Computed values

When Ba2Sr3Pd in Immm is calculated with r2SCAN+SOC, the N(E) within ~0.2 eV of EF is 0.898 states/eV per atom. When the (101) surface of Zr4CoAg in P4/mcc (4.1 Å film) is calculated with GAM, the workfunction is 3.42 eV. We ran DFT-PBEsol on a (100) film of TiPd (about 11 Å thick, with Ni for the outermost Pd) and found that its workfunction is 4.09 eV. When rhombohedral Li4CaSb2 in R-3m is calculated with PET-MAD-S 1.6 (machine-learned potential), the G_VRH is 26.25 GPa, the Hill-averaged Young's modulus is 61.50 GPa, the elastic stiffness constant C11 is 78.91 GPa, the elastic stiffness constant C12 is 11.94 GPa, the elastic stiffness constant C13 is 9.81 GPa and the elastic stiffness constant C33 is 62.09 GPa. We ran DFT-PBEsol on trigonal BaRuIrO6 in P312 and found that its N(E) within ~0.4 eV of EF is 0.513 states/eV per atom, its spin polarisation in the vicinity of the Fermi level is 7.55 % and its largest atomic spin magnetic moment is 0.748 μB. We ran DFT-PBEsol on Ge2N2S in Cmc21 and found that its mean atomic volume is 15.8 Å3/atom. When a nanosheet of monoclinic Ga4TeSeS2 in Pm (3 ML) is calculated with DFT (LDA), the calculated Eg (direct) is 1.006 eV. When Ba3Pd2Ga2 in Immm is calculated with HSE12, the N(E) within ~0.2 eV of EF is 0.412 states/eV per atom. We ran HISS on the (101) surface of YCu4Al2 in I4/mmm (4.0 Å film) and found that its N(E) within ~0.2 eV of EF is 0.325 states/eV per atom. We ran DFT-PBEsol on a (110)-oriented surface of tetragonal Ti5Zn4Al in P4/mmm (5.9 Å thick film) and found that its N(E) within ~0.2 eV of EF is 1.318 states/eV per atom and its largest atomic spin magnetic moment is 0.000 μB. When a (110)-oriented surface of orthorhombic SrScCuTe3 in Cmcm (8.0 Å thick film) is calculated with r2SCAN+rVV10, the ionization potential (IP) is 4.68 eV. We ran DFT-PBEsol on Sc_Pu in trigonal plutonium(III) hydride in P-3m1 (substitution level 1/12) and found that its N(E) within ~0.4 eV of EF is 1.038 states/eV per atom, its spin polarisation in the vicinity of the Fermi level is 8.95 %, its total spin magnetic moment of the cell is 4.932 μB and its largest atomic spin magnetic moment is 3.952 μB.